Cu [Fm-3m], solute Ru on the (111) surface, unreconstructed, with the A step (close-packed, with a square microfacet), on the vicinal (557) surface with terraces 12.4 Å wide, one Ru per 7.6 Å of step, with Ru as an adatom on the terrace, in an fcc hollow by DFT (PBEsol) => height above the unrelaxed terrace 1.76 Å, shortest Ru-Cu distance 2.38 Å